Computed values

Ag3Al (space group Cmmm) was studied in r2SCAN, where its average DOS within approximately ±0.2 eV of the Fermi level equals 0.250 states/eV per atom, its ⟨v$_F$⟩ equals 10.51 10⁵ m/s, its ħω_p (directional average) equals 7.837 eV and its product of resistivity and electron mean free path, averaged over directions equals 10.22 10⁻¹⁶ Ω m².
VN2S6 (space group R3) (+1.5% biaxial strain in the (0001) plane) was studied in vdW-DF-cx, where its average DOS within approximately ±0.2 eV of the Fermi level equals 0.394 states/eV per atom.
Within PBEsol, AuAg$_3$ (space group I4/mmm) (biaxially strained by -2% in the (001) plane) is found to have an average DOS within approximately ±0.2 eV of the Fermi level of 0.255 states/eV per atom, a ⟨v$_F$⟩ of 13.06 10⁵ m/s, an energy relative to the unstrained structure of 5.300 meV per atom and an average in-plane stress (tensile positive) of -2.445 GPa.
Within WC, Ti$_3$Sn (space group Pm$\bar{3}$m) (biaxially strained by -0.8% in the (001) plane) is found to have an average DOS within approximately ±0.2 eV of the Fermi level of 1.455 states/eV per atom, a ⟨v$_F$⟩ of 2.014 10⁵ m/s, an energy relative to the unstrained structure of 0.335 meV per atom and an average in-plane stress (tensile positive) of -0.338 GPa.